[LAK on r2SCAN geometries] amorphous InGaZnO₄ quenched at 3 K/ps, O atom (bonded to 2 Ga and 1 Zn; 3.40 Å from the defect) at interstitial H (charge +1; as a hydroxyl; nearest metals Zn at 2.6 Å, Ga at 2.6 Å, Zn at 2.7 Å, In at 2.8 Å and In at 3.2 Å) (remark: such values missed their lab check; a learned potential made the glass; includes a lasting rearrangement of the glass): C_Q(¹⁷O) = 4.58 MHz
[LAK on r2SCAN geometries] amorphous InGaZnO_x (In/Ga/Zn molar ratio 4/1/1), O atom (bonded to 3 In and 1 Ga; 2.51 Å from the defect) at interstitial H (charge -1; as H on metal; nearest metals In at 1.8 Å, In at 2.1 Å, Zn at 2.2 Å, Zn at 2.8 Å and Ga at 3.0 Å) (remark: such values missed their lab check; a learned potential made the glass; the structure isn't a minimum in HSE06; usually not the lowest form at this charge): C_Q(¹⁷O) = 2.39 MHz
[r2SCAN meta-GGA] amorphous Ga-Zn oxide (Ga:Zn = 1:5), O atom (bonded to 4 Zn; 3.57 Å from the defect) (the lower in coupling of 2 such) at an O vacancy (charge 0; the missing O was bonded to 4 Zn; nearest metals Zn at 1.5 Å, Zn at 1.7 Å, Zn at 2.0 Å, Zn at 2.1 Å and Zn at 2.8 Å) (remark: such values missed their lab check; a learned potential made the glass): C_Q(¹⁷O) = -1.33 MHz, EFG asymmetry parameter η = 0.19
[LAK on r2SCAN geometries] amorphous InGaZnO_x (In/Ga/Zn molar ratio 4/2/3), O atom (of a hydroxyl; neighbours In at 2.23 Å (which has 5 O), In at 2.26 Å (6 O), In at 2.31 Å (5 O); H at 0.995 Å; 1.0 Å from the defect) at interstitial H (charge +1; as a hydroxyl; nearest metals In at 2.6 Å, In at 2.6 Å, In at 2.7 Å, Ga at 2.8 Å and In at 3.0 Å) (remark: such values missed their lab check; a learned potential made the glass): C_Q(¹⁷O) = -4.78 MHz, EFG asymmetry parameter η = 0.25
[r2SCAN meta-GGA] amorphous InGaZnO_x (In/Ga/Zn molar ratio 3/1/2), O atom (bonded to 1 In and 2 Ga; to 1 In and 3 Ga without the defect; 2.14 Å from the defect) at an O vacancy holding two H (charge +2; as one H on metal and a hydroxyl; the missing O was bonded to 2 In and 1 Ga; nearest metals In at 2.1 Å, In at 2.4 Å, Ga at 2.4 Å, Ga at 3.2 Å and Zn at 3.5 Å) (remark: such values missed their lab check; a learned potential made the glass): C_Q(¹⁷O) = 3.55 MHz, EFG asymmetry parameter η = 0.88
[LAK on r2SCAN geometries] amorphous Ga-Zn oxide (Ga:Zn = 1:1), O atom (bonded to 1 Ga and 3 Zn; 3.01 Å from the defect) at interstitial H (charge -1; as H on metal; nearest metals Ga at 1.6 Å, Zn at 2.4 Å, Ga at 3.0 Å, Ga at 3.2 Å and Zn at 3.3 Å) (remark: such values missed their lab check; a learned potential made the glass; usually not the lowest form at this charge): C_Q(¹⁷O) = 3.04 MHz
[LAK on r2SCAN geometries] amorphous InGaZnO_x (In/Ga/Zn molar ratio 5/1/3), O atom (bonded to 2 In and 1 Ga at 1.87 to 2.23 Å), pristine, quenched model 1 (remark: such values missed their lab check; a learned potential made the glass): C_Q(¹⁷O) = 3.48 MHz
[LAK on r2SCAN geometries] Ga₂O₃ with an amorphous structure, O atom (neighbours Ga at 1.86 Å (which has 4 O), Ga at 1.88 Å (5 O), Ga at 2.00 Å (6 O); H at 2.19 Å; 2.19 Å from the defect) at an O vacancy holding two H (charge 0; as two H on metals; the missing O was bonded to 4 Ga; nearest metals Ga at 1.8 Å, Ga at 2.1 Å, Ga at 2.2 Å, Ga at 2.3 Å and Ga at 3.2 Å) (remark: such values missed their lab check; a learned potential made the glass): C_Q(¹⁷O) = 4.88 MHz, EFG asymmetry parameter η = 0.41